Calculated properties

Compound; Space group; System; Functional; ⁶⁷Zn electric quadrupole coupling e²qQ/h [MHz]; Site spin magnetisation (Voronoi-cell integration) [electrons]
wurtzite ZnO; P63mc; Os on Zn's site, charge +3, spin 1/2, about Cs symmetry, nucleus: Zn with 4 O at 1.95 to 2.08 Å, 3.43 Å from the atom with the most spin; r2SCAN on HSE06 geometries; 14.7; 0.008